Task: estimate the PBEsol result for Nd2O2Se (P-3m1) (-2% biaxial strain in the (0001) plane).
Answer: spin polarisation near the Fermi level 100 % and largest spin moment on one atom 3.010 μB

Task: estimate the PBEsol result for trigonal Cr₂Te₃ (chromium(III) telluride) (#163).
Answer: spin polarisation near the Fermi level 53.57 % and largest spin moment on one atom 3.056 μB
In experiments on it, the ordered moment is 2.1 μB (for Cr, neutron diffraction).

Task: estimate the PBEsol result for tetragonal RuTiSr₂O₆ (#123) (under biaxial strain of +2.4% in the (001) plane) (remark: doubtful).
Answer: spin polarisation near the Fermi level 9.77 % and largest spin moment on one atom 0.233 μB

Q: What does PBE give for tetragonal Cu₆AgCo (#123) (under biaxial strain of -2% in the (001) plane)?
A: The spin polarisation near the Fermi level is -59.64 %, the largest spin moment on one atom is 1.387 μB and the energy relative to the unstrained cell is 5.440 meV/atom.

Q: What does BLYP give for tetragonal SnRu₂PbO₆ (#123)?
A: The spin polarisation near the Fermi level is -8.03 %.

Q: What does LAK give for hexagonal VW₂N₃ (#174) (remark: doubtful)?
A: The spin polarisation near the Fermi level is 63.76 % and the largest spin moment on one atom is 1.329 μB.

Q: What does PBEsol give for tetragonal FeMnSr₂O₆ (#123) (under biaxial strain of +1.6% in the (100) plane, other dimensions fixed) (remark: doubtful)?
A: The spin polarisation near the Fermi level is 33.62 %.

Q: What does SCAN give for tetragonal AlMnLa₂O₆ (#123) (remark: doubtful)?
A: The spin polarisation near the Fermi level is 65.23 %.

Task: estimate the r²SCAN+rVV10 result for tetragonal RuTiCa₂O₆ (#123) (remark: doubtful).
Answer: spin polarisation near the Fermi level -86.17 % and largest spin moment on one atom 1.447 μB

Q: What does r2SCAN give for rhombohedral PdRu₃Li₃O₈ (#166)?
A: The spin polarisation near the Fermi level is -90.06 % and the largest spin moment on one atom is 0.895 μB.

Q: What does LDA give for cubic AlMn₂V (#221) (remark: doubtful: the average over energy may be far from the value at the Fermi level itself, and can even change the other way)?
A: The spin polarisation near the Fermi level is -62.43 %.

Q: What does PBE give for orthorhombic NiCoFeMn (#38)?
A: The spin polarisation near the Fermi level is -59.29 % and the largest spin moment on one atom is 3.156 μB.

Task: estimate the PBEsol result for rhombohedral Ag₂PtCeMg₄ (#166).
Answer: spin polarisation near the Fermi level 63.29 % and largest spin moment on one atom 0.781 μB

Q: What does AM05 give for orthorhombic CrVO₄ (chromium orthovanadate) (#31) (remark: doubtful: the average over energy may be far from the value at the Fermi level itself, and can even change the other way)?
A: The spin polarisation near the Fermi level is 90.70 %.

Q: What does PBE give for MgCuZn4O6 (P3m1) (+3% biaxial strain in the (0001) plane, other dimensions held) (remark: doubtful)?
A: The spin polarisation near the Fermi level is -38.95 % and the largest spin moment on one atom is 0.357 μB.

Task: estimate the PBE result for BaCaRu2O6 (P4/mmm) (on the lattice of BaPbRu2O6).
Answer: spin polarisation near the Fermi level -3.22 % and largest spin moment on one atom 1.218 μB

Q: What does PBE give for tetragonal FeCuBaYO₅ (#99) (under biaxial strain of -1.5% in the (001) plane, other dimensions fixed) (remark: doubtful)?
A: The spin polarisation near the Fermi level is -19.92 % and the mean in-plane stress, positive in tension is -6.293 GPa.

Task: estimate the LDA result for tetragonal ZnAuMn₆N₂ (#123).
Answer: spin polarisation near the Fermi level -7.95 % and largest spin moment on one atom 2.781 μB

Q: What does LDA give for rock-salt chromium mononitride (remark: not the ground state; doubtful)?
A: The spin polarisation near the Fermi level is 13.32 %.

Q: What does PBE give for C15b Ni₅Hf (uniaxial strain ∥ [110]: +1.5%) (remark: doubtful)?
A: The spin polarisation near the Fermi level is -16.70 % and the largest spin moment on one atom is 0.202 μB.

Q: What does PBEsol give for MnFePd3Ni3 (P-4m2) (remark: doubtful)?
A: The spin polarisation near the Fermi level is -41.87 %.

Task: estimate the PBE result for cubic CoMoSi (#216) (at the lattice parameters of HfCoSi) (remark: doubtful).
Answer: spin polarisation near the Fermi level 63.75 %

Q: What does PBE give for rhombohedral NiCu₅O₈ (#166)?
A: The spin polarisation near the Fermi level is 9.50 % and the largest spin moment on one atom is 0.523 μB.

Task: estimate the r2SCAN result for cubic ReScSr₂O₆ (#225) (under biaxial strain of +2.25% in the (001) plane, other dimensions fixed) (remark: doubtful).
Answer: spin polarisation near the Fermi level 99.80 % and largest spin moment on one atom 1.567 μB

Task: estimate the PBE result for hexagonal SnRu₃YSi (#187) (under biaxial strain of +3.6% in the (0001) plane).
Answer: spin polarisation near the Fermi level -3.89 %, largest spin moment on one atom 0.042 μB and mean in-plane stress, positive in tension 6.135 GPa

Task: estimate the PBEsol result for tetragonal WCuBa₂O₆ (#139).
Answer: spin polarisation near the Fermi level -64.06 %

Task: estimate the RPBE result for TiVO4 (I-4m2) (remark: doubtful: differences from other cells or methods may come from unequal k-meshes, smearings or other settings).
Answer: spin polarisation near the Fermi level 97.17 %

Q: What does PBE give for rhombohedral RuAlLa₂O₆ (#148)?
A: The spin polarisation near the Fermi level is -92.46 % and the largest spin moment on one atom is 0.719 μB.

Task: estimate the PBE result for tetragonal IrCaSrO₄ (#107) (remark: doubtful).
Answer: spin polarisation near the Fermi level -16.78 %

Q: What does r2SCAN give for hexagonal MoPr₂N₂O₂ (#187) (under 2.5 GPa) (remark: doubtful)?
A: The spin polarisation near the Fermi level is 91.68 %.

Q: What does PBE give for tetragonal AlMnBi₂O₆ (#123)?
A: The spin polarisation near the Fermi level is -26.61 %.

Q: What does LDA give for Mg14CuFeO16 (P4/mmm) (remark: doubtful)?
A: The spin polarisation near the Fermi level is -40.51 %.